Sr2(CN2)F2 (space group P-3m1) was studied in r2SCAN, where its bulk modulus B0 equals 67 GPa. Within r2SCAN, intermetallic La2AgAu (space group P21/m) is found to have a V/N of 28.2 Å^3/atom.